As measured, SrF2 (Fm-3m) has a refractive index of 1.43 (single crystal, at 1064 nm). Ni2In-type SrF2 (P63/mmc) was studied in HSE, where its onset of strong absorption (10 per μm) equals 9.749 eV, its reflectance at 589 nm equals 3.952 %, its refractive index at 589 nm equals 1.496, its extinction coefficient at 589 nm equals 0.000, its refractive index at 193 nm equals 1.578 and its extinction coefficient at 193 nm equals 0.000.
Pb3HgZnS5 (R3m, #160) was studied in HSE, where its calculated band gap equals 1.40 eV.
Within LDA, MgPbS2 (Pmc2_1, #26) is found to have a calculated band gap of 1.80 eV.
AgAlSnO4 (I-4) was studied in r²SCAN, where its volume equals 15.8 Å³ per atom.